Calculated properties

Task: estimate the DFT (PBEsol) result for GaAl3As2Bi2 (Cm).
Answer: elastic Debye temperature 246.9 K

Task: estimate the DFT (PBEsol) result for Mg3PI3 (Pm).
Answer: elastic Debye temperature 161.0 K

Task: estimate the r2SCAN meta-GGA result for ScZr4Al (Cmmm).
Answer: elastic Debye temperature 285.4 K

Q: What does HSE06 hybrid DFT give for ZrRuPdGa (I-4m2)?
A: The elastic Debye temperature is 359.2 K.

Task: estimate the DFT (PBEsol) result for KLiBe2Sb2 (P-3m1).
Answer: elastic Debye temperature 293.8 K

Task: estimate the DFT (PBEsol) result for BaSnBiTaO6 (Cm).
Answer: elastic Debye temperature 248.6 K

Task: estimate the HSE06 hybrid DFT result for TlMgScCl6 (P312).
Answer: elastic Debye temperature 174.6 K

Task: estimate the PET-OMAD-S (machine-learned potential) result for ZrAuIn (Cmcm).
Answer: elastic Debye temperature 218.2 K

Q: What does DFT (PBEsol) give for Cs3KAuI2Cl (Pm)?
A: The elastic Debye temperature is 103.1 K.

Q: What does DFT (PBEsol) give for PbMg4Te3Se2 (C2/m)?
A: The elastic Debye temperature is 265.2 K.

Task: estimate the DFT (PBEsol) result for Ni4In7Sn (P-43m).
Answer: elastic Debye temperature 266.9 K

Task: estimate the PBE0 result for LiNaAlGaS4 (I-4).
Answer: elastic Debye temperature 324.6 K

Task: estimate the DFT (PBEsol) result for Ta2Ru2RhCo3 (C2/m).
Answer: elastic Debye temperature 457.4 K

Q: What does r2SCAN meta-GGA give for TiIn (P4/mmm)?
A: The elastic Debye temperature is 372.2 K.

Task: estimate the PET-OMAD-S (machine-learned potential) result for TaNb5C6 (P-6).
Answer: elastic Debye temperature 544.8 K

Task: estimate the DFT (PBEsol) result for Rb2CdZrO4 (I-4).
Answer: elastic Debye temperature 196.8 K